When rutile-structured TiO2 ((110) film at -3% biaxial strain, space group Imma, the ideal rutile cell's axes a ≤ b) is calculated with r2SCAN+rVV10 (remark: this method missed its lab check; functionals give different space groups; r2SCAN+rVV10 missed a lab check of how strain shifts anatase's soft mode; undoped rutile TiO2 comes out much too soft), the soft-mode frequency along a is 119 cm-1, the soft-mode frequency along b is 119 cm-1, the soft-mode frequency along c is 115 cm-1, the soft-mode share of the ionic permittivity along a is 0.27, the soft-mode share of the ionic permittivity along b is 0.27 and the soft-mode share of the ionic permittivity along c is 0.43. When TiO2:Al,F (rutile, 1 Al_Ti + 1 F_O in 8 f.u.) (most stable arrangement found, (110)-oriented film, +2% in-plane biaxial strain, P1 symmetry, axes of the ideal rutile cell, a ≤ b) is calculated with PBEsol (remark: the same calculation in r2SCAN+rVV10 missed its lab check; the cell is polar, so this may be a frozen ferroelectric's response; r2SCAN+rVV10 missed a lab check of how strain shifts anatase's soft mode; undoped rutile TiO2 comes out much too soft), the soft-mode frequency along a is 62 cm-1, the soft-mode frequency along b is 62 cm-1, the soft-mode frequency along c is 62 cm-1, the soft-mode share of the ionic permittivity along a is 0.27, the soft-mode share of the ionic permittivity along b is 0.20 and the soft-mode share of the ionic permittivity along c is 0.44. We ran LDA on rutile TiO2 with 2 Ti replaced by Al and 1 oxygen vacancy in a supercell of 16 formula units (lowest arrangement found, stress-free, space group Fmm2, the ideal rutile cell's axes a ≤ b) (remark: the same calculation in r2SCAN+rVV10 missed its lab check; functionals disagree on whether it's polar; the cell is polar, so this may be a frozen ferroelectric's response; undoped rutile TiO2 comes out much too soft) and found that its soft-mode frequency along a is 84 cm-1, its soft-mode frequency along b is 84 cm-1, its soft-mode frequency along c is 56 cm-1, its soft-mode share of the ionic permittivity along a is 0.38, its soft-mode share of the ionic permittivity along b is 0.38 and its soft-mode share of the ionic permittivity along c is 0.72. When Al-doped anatase TiO2 with 1 Al on the Ti sublattice and 1 Li at interstitial sites per 8 f.u. (most stable configuration found, fully relaxed cell, P222 symmetry, ideal anatase axes with a ≤ b) is calculated with PBEsol (remark: the same calculation in r2SCAN+rVV10 missed its lab check), the soft-mode frequency along a is 190 cm-1, the soft-mode frequency along b is 190 cm-1, the soft-mode frequency along c is 77 cm-1, the soft-mode share of the ionic permittivity along a is 0.12, the soft-mode share of the ionic permittivity along b is 0.12 and the soft-mode share of the ionic permittivity along c is 0.26.